- tetragonal HfZrSiGeO₈ (I4̄m2, #119): PBEsol ΔE_mix vs. I4̄m2 HfZrSi₂O₈ and I4̄m2 HfZrGe₂O₈ 7.825 meV atom⁻¹, directional harmonic mean hole mass ⟨1/mh*⟩⁻¹ 2.551 mₑ